First-principles data

Rb3ScAl2Sb3H3 (R3); GAM; ΔH_mix relative to RbScSbH (P3m1) and RbAlSbH (P3m1) 17.72 meV/atom